Calculated properties

We ran HSE06 hybrid DFT on Ti substituting for Si close to the interface of SiO2 with the polar 4H-SiC surfaces (1.3 Å into the amorphous SiO2 from interface 2, the C face, (000-1), of 4H-SiC against SiO2, at a site bonded to 1 C + 3 O) (remark: one site in one model) and found that its net magnetic moment (spin only) in charge state -1 is 1 Bohr magnetons, its shortest bond length of the Ti atom, to O, charge state -1 is 1.818 Å, its IAO charge of the Ti atom, charge state -1 is 1.28 e and its highest Hirshfeld atomic spin density, on Ti, q = -1 is 0.75 Bohr magnetons.